ordered La$_3$Ga$_{0.75}$Al$_{0.25}$ in No. 123 was studied in PBEsol, where its average volume per atom equals 28 A^3/atom.

Within PBEsol, the Zr-Ti-V-Fe compound ZrTiV$_3$Fe in No. 160 is found to have a density of states N(E) averaged over approximately E$_F$ ± 0.2 eV of 0.939 states/eV per atom.

Cd$_3$CaO$_4$ (cadmium calcium oxide) in No. 65 (under biaxial strain of -0.5% in the (001) plane) was studied in optB88-vdW, where its E$_{strain}$ equals 0.451 meV/atom and its mean in-plane stress (negative in compression) equals -1.125 GPa.

Within r²SCAN+rVV10, h-BN in P63/mmc (+1.5% uniaxial strain along [1-100], other dimensions held) is found to have an E$_{strain}$ of 5.454 meV/atom and an applied uniaxial stress (σ > 0 for tension) of 13.43 GPa.

CS$_2$ in No. 136 (at p = 2 GPa) was studied in HSE06+D3, where its calculated energy band gap equals 3.4 eV.

BaBi$_2$Al$_2$O$_7$ (barium bismuth aluminum oxide) in No. 155 (uniaxial strain ∥ [0001]: -3%) was studied in r²SCAN-L, where its E$_{strain}$ equals 3.794 meV/atom and its applied uniaxial stress (σ > 0 for tension) equals -2.153 GPa.

LaAg5Te4 in C2/m was studied in PBEsol, where its E$_{form}$ equals -0.4 eV per atom.

Ti2CuAl in Pmmm (at 4 GPa) was studied in r2SCAN, where its density of states N(E) averaged over approximately E$_F$ ± 0.2 eV equals 0.756 states/eV per atom.